Simulation summary

Ta2GaC MAX phase (space group P6_3/mmc) by r2SCAN+rVV10 => formation energy from the elements -0.6 eV/atom